Q: What does PBE give for a Te₈WZr(110) slab in P422, tetragonal (d_slab = 13.7 Å)?
A: The work function φ is 3.97 eV.

Task: estimate the PBEsol result for a sheet of Nb3SnSe6S2.
Answer: work function φ 5.16 eV

Task: estimate the LDA result for an ordered FeSe₀.₅Te₀.₅(100) slab in Pmmn, orthorhombic (d_slab = 5.8 Å).
Answer: work function φ 4.91 eV

Task: estimate the r²SCAN result for a PdSi(001) slab in P4/nmm, tetragonal (d_slab = 20.1 Å).
Answer: work function φ 4.02 eV

Task: estimate the PBE result for a sheet of PdTiMoS6 in Cm (1 layer) (remark: doubtful).
Answer: work function φ 5.67 eV

Task: estimate the PBE result for the (100) surface of IrCo2Ni in P21/m (5.1 Å film).
Answer: work function φ 4.76 eV

Q: What does PBEsol give for a C₃Hf₂Sc(10-10) slab in P-3m1, trigonal (d_slab = 11.3 Å)?
A: The work function φ is 3.97 eV.

Task: estimate the LDA result for a CN₂Nb₂Ta(110) slab in I4mm, tetragonal (d_slab = 4.4 Å).
Answer: work function φ 3.76 eV

Task: estimate the r²SCAN result for an Ag₂CuSn(100) slab in Pmn2₁, orthorhombic (d_slab = 6.9 Å).
Answer: work function φ 4.50 eV

Task: estimate the PBEsol result for an AlCo₂Si₂(11-20) slab in P-3m1, trigonal (d_slab = 7.8 Å).
Answer: work function φ 4.91 eV

Task: estimate the PBEsol result for the (010) surface of WMo4 in Fmmm (8.9 Å film).
Answer: work function φ 4.75 eV

Q: What does PBE give for a γ-CuTi(101) slab in P4/nmm, tetragonal (d_slab = 8.3 Å)?
A: The work function φ is 4.27 eV.